DFT results

Within a mean-field microkinetic model on r2SCAN+rVV10//rev-vdW-DF2 (worse than guessing on published processes), thermal Ir ALD on Ir(111) with (EtCp)Ir(CHD) as the precursor and HCHO as the co-reactant (doses: 10 Pa for 2 s then 100 Pa for 10 s, with 5 s purges, chd: 1,3-cyclohexadiene) (remark: this model missed its lab check; the model has no sink for the precursor's carbon, so any that stays limits growth; no growth of Ir, with solid C favoured; that may be false, as this functional puts deposition too far uphill) is found to have a net growth per cycle (GPC) of Ir at 100 °C of 0.00 atoms/nm², a net growth per cycle (GPC) of Ir at 200 °C of 0.00 atoms/nm², a net growth per cycle (GPC) of Ir at 300 °C of 0.00 atoms/nm² and a net growth per cycle (GPC) of Ir at 400 °C of 0.00 atoms/nm².